Calculated properties

crystal; symmetry; case; theory; mean binding energy of Cu in the voids [eV per atom]; swelling on filling with Cu [%]; Cu atoms taken up per formula unit
GeNbS4; P-3m1; element: Cu; DFT (r2SCAN); 0.09; 7.1; 1